DFT results

With r2SCAN on r2SCAN+rVV10 geometries, we obtain for a surface Si atom (bonded to 4 N, and to N of the adsorbate; 1.5 Å below the adsorbate-free surface's top heavy atom) beside intact adsorbed pyridine on amorphous Si3N4 surface with F and NH densities of 4.3 and 4.3 nm⁻², respectively (coverage 0.86 × 10¹⁴ cm⁻²) (remark: one small patch, and a learned potential made the glass; the surface is metastable, as it has a lower form) a Bader charge on Si in the ground state of 3.06 e and a Bader charge on Si in the core-hole state, including the charge of the hole of 2.87 e.
With r2SCAN on r2SCAN+rVV10 geometries, we obtain for a Si atom (bonded to 4 Cl, and to N of the surface) of intact adsorbed SiCl4 on Si(100)-(2×1) slab with one NH2 at the same end of every dimer in a row and one H at the opposite end (coverage 0.85 × 10¹⁴ cm⁻²) a Bader charge on Si in the ground state of 2.89 e.